DFT results

DFT-r2SCAN predicts that NaMgSeCl (space group Pmc21) has a net magnetization of 0.00 Bohr magnetons per atom. DFT-r2SCAN predicts that trigonal bismuth mercury telluride (Bi2HgTe3) (space group #164) has a net magnetization of 0.00 Bohr magnetons per atom.